We ran r2SCAN with HSE06 band edges on the Zr_C defect in 4H-carborundum (2a site, 4-fold coordinated by Si, average neighbour distance 1.89 Å, with elemental reservoirs) (remark: not converged with the cell's size; not checked against measurements) and found that its defect formation energy with E_F halfway between the VBM and CBM is 8.54 eV and its most stable charge state with the Fermi level at midgap is 2 e.
We ran rev-vdW-DF2 with HSE06 band edges on the O_i defect in indium(III) antimonide (each chemical potential set to the energy per atom of the pure element) (remark: an unsure finite-size correction; a lower state may be missing; not checked against measurements) and found that its defect formation energy with E_F halfway between the VBM and CBM is -1.04 eV and its most stable charge state with the Fermi level at midgap is 0.00 e.
When vanadium (V, which isn't a vacancy) on Ga's site in ZnInGaO4 (space group R3m) (with the pure elements as reservoirs) is calculated with r2SCAN with HSE06 band edges (remark: not checked against measurements), the defect formation energy with E_F halfway between the VBM and CBM is -2.19 eV and the most stable charge state with the Fermi level at midgap is 2 e.
We ran r2SCAN with HSE06 band edges on the Li_i defect in CuAu-ordered Ga0.5Al0.5As (ordered alloy, elemental reference states for all atomic chemical potentials) (remark: a lower state may be missing; not checked against measurements) and found that its defect formation energy with E_F halfway between the VBM and CBM is -0.42 eV and its most stable charge state with the Fermi level at midgap is 1 e.